Calculations on Ti$_3$NiRh$_2$ [P4/mmm] with DFT-PBEsol yield a formation energy of -0.62 eV per atom.
With sX-LDA, we obtain for GaBNAs [Amm2] (at the lattice parameters of AlBNAs) a computed band gap of 1.94 eV.
With HSEsol, we obtain for SrPd$_2$In [P6$_3$/mmc] (-0.5% uniaxial strain parallel to [11-20]) a density of states within about 0.2 eV of the Fermi level of 0.366 states/eV per atom, an energy relative to the unstrained cell of 0.260 meV/atom and a uniaxial stress, positive in tension of -0.672 GPa.
With DFT-PBEsol, we obtain for B$_3$PAsSb [Cm] (-1.6% uniaxial strain parallel to [100]) an energy relative to the unstrained cell of 3.660 meV/atom and a uniaxial stress, positive in tension of -5.152 GPa.
Calculations on InB$_4$NAs$_4$ [R3m] with DFT (LDA) yield a formation energy of -0.10 eV per atom.
With DFT-PBEsol, we obtain for LaY$_2$Cd [P4/mmm] a volume of 28.9 Å³ per atom.
With PET-MAD-S 1.6 (machine-learned potential), we obtain for BaCa$_3$SbTe$_2$Cl [Immm] a bulk modulus of 32 GPa.
With DFT-r2SCAN, we obtain for RhPdAg4 [Pmmm] (remark: without LO-TO splitting) a highest zone-center phonon frequency of 187 cm⁻¹.
With DFT-r2SCAN, we obtain for MgZr$_3$N [Pmmm] (-3.6% biaxial strain in (100), no Poisson relaxation) (remark: without LO-TO splitting) a highest zone-center phonon frequency of 662 cm⁻¹.
Calculations on Bi$_6$WO$_{12}$ [R-3] ([1-100], [11-20] shear strain component = +3%) with r2SCAN+D3(BJ) yield a mean electronic relative permittivity of 6.023 and a long-wavelength refractive index (mean over directions) of 2.454.
With DFT-r2SCAN, we obtain for Fr$_2$CdTe$_2$ [Ibam] a lattice constant a of 8.128 Å, a lattice constant b of 15.78 Å, a lattice constant c of 7.535 Å, a density of 5.594 g/cm³ and a mean distance to the nearest neighbour of 3.315 Å.
Calculations on Ag$_2$Zn [I4/mmm] (biaxially strained by +1.2% in the (100) plane) with DFT-r2SCAN (remark: without LO-TO splitting) yield a highest zone-center phonon frequency of 164 cm⁻¹.
Calculations on VSi [P2$_1$3] with RPA@r2SCAN yield a formation energy of -0.42 eV per atom.
Calculations on Cd$_5$SeTe$_4$ [R3m] with Stillinger-Weber (force field) yield a volume of 32.7 Å³ per atom.
Calculations on SrCa$_2$O$_3$ [P-3m1] with DFT-r2SCAN yield a static dielectric constant of 15.3.
With HSE06+D3(BJ), we obtain for SrKTlO$_2$ [C2/m] a computed band gap of 2.66 eV.